DFT results

Calculations on Ca₂PdRh (Fm-3m, #225) with HSE06 yield a volume of 21 Å³ per atom.

With rev-vdW-DF2, we obtain for HfZr₂SSe₅ (Cm, #8) a volume of 25 Å³ per atom.